formula, symmetry, theory, density of states within about 0.4 eV of the Fermi energy [states/eV per atom]
orthorhombic CaLaNi4In2, "Pmm2, #25", HSE12, 0.438